First-principles data

Formula, Space group, Functional, Heyd–Scuseria–Ernzerhof (HSE06) energy gap E_g [eV]
LiP3S2, No. 164, HSE, 0.00
HgInSbTe, R3m, HSE, 0.19